Calculated properties

- fluorinated α-Al₂O₃(0001), θ(F) = 10.2 nm⁻², ligand transfer F* + BCl3 → Cl* + BFCl2, which hands Cl to a top Al atom (originally bonded to 2 O and 2 F), 1.37 nm² cell: HSE06-D3(BJ)//r2SCAN+rVV10 (remark: not checked against measurements; the starting site has a lower form) relative energy of the most stable bound configuration found, referenced to the separated reactants -0.88 eV, ΔE_rxn from the most strongly bound state found to the separated products 0.42 eV
- fluorinated β-Ga2O3(010), with 11.6 F per nm², ligand transfer F* + GeCl4 → Cl* + GeFCl3, which hands Cl to a top Ga atom (originally bonded to 3 F and 2 O), 1.37 nm² cell: r2SCAN+rVV10 (remark: not checked against measurements; the surface is metastable, as it has a lower form) relative energy of the most stable bound configuration found, referenced to the separated reactants -1.43 eV